DFT results

compound	symmetry	system	theory	remark	result
AgCdAlTe3	Cm	+0.8% biaxial strain in the (001) plane	HSE06 hybrid DFT	-	longest Cd–X distance (X = first-shell neighbor) 2.882 Å; (001) out-of-plane strain -0.860 %
triclinic Ag2Zn2AlGaTe6	No. 1	-	DFT (PBEsol)	-	average volume per atom 29.2 A^3/atom
trigonal magnesium mercury telluride MgHg5Te6	No. 156	+1% uniaxial strain parallel to [11-20]	r2SCAN meta-GGA	-	average volume per atom 35.4 A^3/atom
Sb2STe2	P2/m	+2% uniaxial strain along [010]	HSE06+D3	-	longest Sb–X distance (X = first-shell neighbor) 3.226 Å; average Poisson strain -0.657 %
monoclinic Ta4TiV3Fe4 intermetallic	No. 10	-	PET-OMat-S (machine-learned potential)	-	bulk modulus 191 GPa
In4Se5S3	Cm	Cm order with 44% unlike pairs	DFT-LDA	doubtful: it includes the strain energy of another functional's geometry	formation energy from the elements -0.44 eV/atom
orthorhombic manganese cobalt silicide Mn2CoSi3	No. 65	-	PBEsol+SOC	-	mean density of states in a window of roughly ±0.4 eV centred on E_F 0.646 states/eV per atom; maximum local spin moment 1.717 μ_B; max. abs. orbital moment on a single atom 0.040 μ_B
trigonal Pt6FeIr intermetallic	No. 164	cell parameters taken from Rh6FeIr	r2SCAN meta-GGA	-	mean density of states in a window of roughly ±0.4 eV centred on E_F 1.077 states/eV per atom; DOS spin polarization near E_F -13.00 %; maximum local spin moment 3.422 μ_B